Simulation summary

compound; symmetry; case; method; result
Nb4SiW; P4/mcc; at the lattice parameters of Nb4FeSi; LDA; density of electronic states g(E) within roughly 0.4 eV on either side of the Fermi level 0.961 states/eV per atom
AuCu5Sn6; P-3m1; (10-10) biaxial strain, ε = -3%; PBEsol; "density of electronic states g(E) within roughly 0.4 eV on either side of the Fermi level 0.327 states/eV per atom; energy difference ΔE with respect to the unstrained lattice 16.50 meV per atom; avg. in-plane stress (+ = tension) -4.633 GPa"